Computed values

transition-state theory on rev-vdW-DF2//r²SCAN+rVV10 (no better than guessing on published processes) gives the initial uptake of tetrakis(tert-butoxo)hafnium after the inhibitor butanethiol (100 Pa; a full layer wherever it stays) on bare Cu(111) versus amorphous HfO2 with 6.7 OH per nm² (precursor at 10 Pa) (remark: this method missed its lab check on sticking probabilities; first steps on ideal surfaces, not a film's selectivity; one patch of a glass that a learned potential made; the limits are for a further step that takes 1 s or no time; this approach missed its lab check on selectivity; uptake on Cu(111) is rough; uptake on HfO2 is rough) a log10 uptake-rate ratio, Cu(111) over HfO$_2$, at 150 °C (lower bound) of -31.0, a log10 uptake-rate ratio, Cu(111) over HfO$_2$, at 250 °C (lower bound) of -24.8, an upper limit of log10 of the uptake rate on Cu(111) over that on HfO$_2$ at 150 °C of -9.8 and an upper limit of log10 of the uptake rate on Cu(111) over that on HfO$_2$ at 250 °C of -7.4.